Computed values

Task: estimate the DFT (LDA) result for MgB2C2 (Pnnm) (+3.6% shear strain between [010] and [001]).
Answer: energy relative to the unstrained cell 2.457 meV/atom and shear stress 2.455 GPa

Q: What does rVV10 give for Cl$_{6}$Cu$_{2}$Sn (R3) (biaxial ε$_{∥}$ = -1.5%, (0001) plane)?
A: The energy relative to the unstrained cell is 2.063 meV/atom and the mean in-plane stress, positive in tension is -0.972 GPa.

Q: What does MACE-MPA-0 (machine-learned potential) give for NbO$_{6}$Sr$_{2}$Ti (I4/m) (+3% uniaxial strain parallel to [110])?
A: The energy relative to the unstrained cell is 7.972 meV/atom and the uniaxial stress, positive in tension is 6.366 GPa.

Q: What does optB88-vdW give for HfS$_{5}$SeSn$_{2}$ (Cm) (ε = -4.5% along [001], all other strain components zero)?
A: The energy relative to the unstrained cell is 10.35 meV/atom and the uniaxial stress, positive in tension is -3.363 GPa.